formula; space group; case; method; result
monoclinic Co1 Hf1 Nb1 Si2; C2/m, #12; +3% (010) biaxial strain; optB86b-vdW; mean density of states in a window of roughly ±0.2 eV centred on EF 0.616 states/eV per atom
AgCuF3; Pm-3m; -; SCAN; mean density of states in a window of roughly ±0.2 eV centred on EF 0.329 states/eV per atom
hexagonal Ga1 Ru1 V1; P63/mmc, #194; lattice fixed to that of VNiGa; HSE06; "mean density of states in a window of roughly ±0.2 eV centred on EF 0.394 states/eV per atom; Voigt–Reuss–Hill shear modulus 74.88 GPa; E_VRH 207.9 GPa; c11 539.6 GPa; c12 337.2 GPa; c13 143.2 GPa"
monoclinic Ge3 Zn2; C2/m, #12; -; HSE06; mean density of states in a window of roughly ±0.2 eV centred on EF 0.326 states/eV per atom
TiMn4Al; F-43m; -4.5% biaxial strain in the (111) plane; PBEsol; "mean density of states in a window of roughly ±0.2 eV centred on EF 1.118 states/eV per atom; strain energy 63.40 meV atom⁻¹; average in-plane stress (tensile positive) -19.69 GPa"
tetragonal Ir2 La1 Zn2; I4/mmm, #139; +5.4% shear deformation between [100] and [001]; r2SCAN; "mean density of states in a window of roughly ±0.2 eV centred on EF 0.422 states/eV per atom; strain energy 3.691 meV atom⁻¹; shear component of the stress tensor 1.172 GPa"
monoclinic Bi3 Ni1 Pt1; P21/m, #11; uniaxial strain ε = -0.75% along [001]; r2SCAN; mean density of states in a window of roughly ±0.2 eV centred on EF 0.499 states/eV per atom
trigonal Co2 Pd3 Ru1; P3m1, #156; -; r2SCAN; "mean density of states in a window of roughly ±0.2 eV centred on EF 1.116 states/eV per atom; spin polarization near the Fermi level -16.04 %; maximum local spin moment 2.102 μ_B"
orthorhombic Cu1 Mn4 Pt2 Zn1; C222, #21; -; HSE06; "mean density of states in a window of roughly ±0.2 eV centred on EF 0.238 states/eV per atom; spin polarization near the Fermi level -3.47 %; maximum local spin moment 4.400 μ_B"
Zr2V3Mo2; R-3m; -; PBEsol; "mean density of states in a window of roughly ±0.2 eV centred on EF 1.372 states/eV per atom; Voigt–Reuss–Hill shear modulus 33.94 GPa; E_VRH 95.52 GPa; c11 221.9 GPa; c12 130.8 GPa; c13 154.0 GPa"
rhombohedral Ga1 Ge3 Mn4; R3, #146; -; PBEsol; "mean density of states in a window of roughly ±0.2 eV centred on EF 0.820 states/eV per atom; spin polarization near the Fermi level 15.17 %; maximum local spin moment 1.728 μ_B"
Mg2Ti4CN; P-3m1; -; PBEsol; mean density of states in a window of roughly ±0.2 eV centred on EF 0.714 states/eV per atom